First-principles data

Within HSE, a Si dangling bond (backed by two Si and one O) with Sb in place of the Si near the interface of HfO2 on Si(001) (at a depth of 0.5 Å in Si, measured from interface 1 between its upper (001) face and HfO$_2$) (remark: one site in one model; this method missed its lab check) is found to have an A$_{iso}$(121Sb) of the atom with the highest spin population, q = -1 of 73.2 MHz.